SnIn22ZnO32 (P-42m) (wavelength: 555, thickness: 200) was studied in DFT-PBEsol, where its smallest principal plasma frequency ħω_p equals 2.42 eV, its intermediate principal plasma energy normalized to the largest equals 1, its R(555 nm) equals 7 %, its plasmonic FOM (−Re ε/Im ε) at 555 nm equals 0.00, its lightness L* equals 32 and its a* equals 4.

Ga5ZnO8 (F-43m) was studied in DFT-r2SCAN, where its smallest principal plasma frequency ħω_p equals 2.99 eV, its intermediate principal plasma energy normalized to the largest equals 1, its fraction of incident solar radiation absorbed by a flat surface equals 72 %, its visible light transmittance of a film 10 nm thick equals 94 %, its plasmonic FOM (−Re ε/Im ε) at 633 nm equals 0.00 and its R(633 nm) equals 12 %.